Calculated properties

CoNi$_{5}$ (space group C2/m, no. 12), +2% biaxial strain in the (001) plane, other dimensions held by PET-OMat-S (machine-learned potential) => energy relative to the unstrained structure 12.15 meV atom⁻¹, ⟨σ$_{∥}$⟩ (tension positive) 8.592 GPa
Al$_{6}$Si$_{5}$ (space group R-3c, no. 167), at 15 GPa by vdW-DF3-opt2 => electron band mass 0.21 mₑ
NbAuIn (space group P6$_{3}$/mmc, no. 194), on the lattice of NbAuAl by PET-MAD-S 1.6 (machine-learned potential) => single-crystal elastic constant C44 71.03 GPa, VRH Poisson's ratio 0.334, polycrystalline longitudinal elastic wave velocity v$_{l}$ 4.958 km s⁻¹, speed of sound (shear waves, polycrystal) 2.478 km s⁻¹, Debye characteristic temperature from elastic data 323.8 K
SnGeSeTe3 (space group Cmc21) by rev-vdW-DF2 => V/N 29.6 Å^3/atom